Calculations on ordered Hf0.6Zr0.4N (C2/m) (uniaxial [100] strain of -2%) with DFT (PBE) yield a density of states within about 0.2 eV of the Fermi level of 0.326 states/eV per atom, an energy relative to the unstrained cell of 4.655 meV/atom and a uniaxial stress, positive in tension of -6.338 GPa.
Calculations on Sc2YN3 (I4/mmm) with DFT (PBE) yield a density of states within about 0.2 eV of the Fermi level of 0.018 states/eV per atom.
With DFT (r2SCAN), we obtain for hcp Zr a density of states within about 0.2 eV of the Fermi level of 0.879 states/eV per atom.
Calculations on AsGaIn3N3 (Pm) (-3.6% uniaxial deformation along [100], cell otherwise fixed) with DFT (LDA) yield a density of states within about 0.2 eV of the Fermi level of 0.108 states/eV per atom, an energy relative to the unstrained cell of 16.15 meV/atom and a uniaxial stress, positive in tension of -8.772 GPa.